compound & space group & functional & result \\
\hline
CoNi4Cu5 & C2/m & r2SCAN meta-GGA & theoretical bandgap 0.0 eV \\
BiYO$_{3}$ & C2/c, no. 15 & r2SCAN meta-GGA & electron effective mass along a direction 10° from [10$\bar{1}$] 0.49 m_e; electron m* (∥ b) 0.77 m_e; electron effective mass along a direction 9° from [101] 0.99 m_e \\
BaMo$_{2}$O$_{11}$Se$_{2}$ & Cmc2$_{1}$, no. 36 & r2SCAN meta-GGA & occupation n_5p per Ba atom 5.9; DOS-weighted average of E − E$_{VBM}$ over occupied Ba 5p states -10.04 eV; occupation n_4d per Mo atom 3.4; DOS-weighted average of E − E$_{VBM}$ over occupied Mo 4d states -3.96 eV; occupation n_4p per Se atom 2.1; DOS-weighted average of E − E$_{VBM}$ over occupied Se 4p states -4.47 eV \\
C10H8CdClN3O2 & P-1 & r2SCAN meta-GGA & E$_{g}$ (r2SCAN, no SOC) 3.03 eV \\
RbErBeF6 & P21/m & r2SCAN meta-GGA & nearest-neighbour Be–F distance 1.53 Å; nearest-neighbour Er–F distance 2.22 Å; nearest-neighbour Rb–F distance 2.82 Å \\
BaCaVO$_{9}$P$_{2}$ & P2$_{1}$/c, no. 14 & r2SCAN+U shifted to the HSE06 gap & direct optical absorption onset E$_{onset}$ at 1 μm⁻¹ 4.14 eV; theoretical absorption onset relative to the band gap 0.15 eV; direct optical absorption onset E$_{onset}$ at 10 μm⁻¹ 6.24 eV; 589 nm absorption coefficient due to k-conserving transitions 0.00 per μm; photovoltaic efficiency limit of a 0.5 μm film from direct optical transitions 0.0 % \\
BaAu2Zn9 & I41/amd & r2SCAN meta-GGA & imaginary part of the interband dielectric function at 0.5 eV 99; imaginary part of the interband dielectric function at 0.75 eV 62; imaginary part of the interband dielectric function at 1 eV 41; imaginary part of the interband dielectric function at 1.25 eV 41; imaginary part of the interband dielectric function at 1.5 eV 41; imaginary part of the interband dielectric function at 2 eV 28 \\
FeCsSbCl$_{6}$ & C2, no. 5 & r2SCAN+U+rVV10 shifted to the HSE06 gap & refractive index approximately perpendicular to (001) at a wavelength of 589 nm 1.86; n(589 nm) at 4° from the a axis 1.90; refractive index n$_{b}$ at 589 nm 1.91 \\
RbUP$_{2}$O$_{8}$ & P$\bar{3}$m1, no. 164 & r2SCAN+U & electron effective mass m* 4.10 m_e \\
NdNi2As2 & I4/mmm, tetragonal & r2SCAN meta-GGA & reflectivity at 450 nm 40 %; reflectivity at 550 nm 48 %; reflectivity at 633 nm 56 %; reflectivity at 650 nm 56 % \\
BaFe(PO4)F2 & P21/c & r2SCAN+U & energy above the convex hull 0.0 meV per atom; ρ$_{calc}$ 4.60 g/cm³ \\
Pt$_{2}$GdCa & P4/mmm, no. 123 & r2SCAN meta-GGA & absolute local spin moment on Gd including SOC 7.02 μ_B \\
Ba5Mn3O12F & P63/m & r2SCAN+U & electron effective mass m* 13.00 m_e \\
CeLiNaSe$_{3}$ & P2$_{1}$/m, no. 11 & r2SCAN+rVV10 shifted to the HSE06 gap & n$_{∞}$ 2.65; ε$_{inf}$ 7.03; n(589 nm) 3.51; long-wavelength Δn 0.251; birefringence value (Δn) at λ = 589 nm 0.732; direct optical absorption onset E$_{onset}$ at 1 μm⁻¹ 1.93 eV \\
Tl3FeCl6 & Cmc21 & r2SCAN+U+rVV10 & nearest-neighbour Fe–Cl distance 2.19 Å; nearest-neighbour Tl–Cl distance 2.88 Å \\
TlLiCs$_{2}$F$_{6}$ & Fm$\bar{3}$m, no. 225 & r2SCAN shifted to the HSE06 gap & n$_{∞}$ 1.59; ε$_{inf}$ 2.53; n(589 nm) 1.61; reciprocal dispersive power 55; direct optical absorption onset E$_{onset}$ at 1 μm⁻¹ 5.69 eV; theoretical absorption onset relative to the band gap 0.25 eV \\
CrMnF$_{5}$ & C2/c, no. 15 & r2SCAN+U & effective mass of holes normal to the (100) plane 0.82 m_e; hole mass along the b-axis 5.6 m_e; c-axis hole mass m$_{h}$,c 6.9 m_e \\
Mg$_{3}$Cs$_{4}$H$_{10}$ & Cmce, no. 64 & r2SCAN shifted to the HSE06 gap & n$_{∞}$ 1.78; ε$_{inf}$ 3.15; n(589 nm) 1.82; long-wavelength Δn 0.010; birefringence value (Δn) at λ = 589 nm 0.010; reciprocal dispersive power 24 \\
SnCrKS$_{4}$ & Pm, no. 6 & r2SCAN meta-GGA & K-site V$_{zz}$ -2.47 ×10²¹ V/m²; K quadrupolar asymmetry parameter η$_{Q}$ 0.40; K NQCC (absolute value) 3.60 MHz; highest-frequency K NQR line 1.84 MHz; Cr-site V$_{zz}$ 0.56 ×10²¹ V/m²; Cr quadrupolar asymmetry parameter η$_{Q}$ 0.71 \\
Ag$_{2}$LaO$_{4}$ & C2/c, no. 15 & HSE06 hybrid DFT & theoretical smallest direct band-gap energy E$_{g}$,dir 1.71 eV \\
ordered W$_{0.25}$Mo$_{0.75}$ & R$\bar{3}$m, no. 166 & r2SCAN meta-GGA & ω$_{p}$ 8.16 eV; root-mean-square Fermi velocity 9.05 ×10⁵ m/s; ρ$_{0λ}$ product 7.08 ×10⁻¹⁶ Ω m²; min. plasma freq. 8.12 eV; ħω_p (max) 8.23 eV; resistivity scaling figure of merit ρλ for the best axis 6.94 ×10⁻¹⁶ Ω m² \\
Mg$_{4}$Ca$_{3}$ & I4/mmm, no. 139 & r2SCAN meta-GGA & closest Mg–Mg contact distance 3.09 Å; nearest-neighbour Ca–Mg distance 3.46 Å \\
Al$_{4}$Sc$_{5}$ & C2/m, no. 12 & r2SCAN meta-GGA & closest Al–Al contact distance 2.57 Å; nearest-neighbour Sc–Al distance 2.85 Å \\
TiSbS$_{4}$ & C2/m, no. 12 & r2SCAN+rVV10 & Sb NQCC (absolute value) 38.8 MHz; highest-frequency Sb NQR line 10.5 MHz \\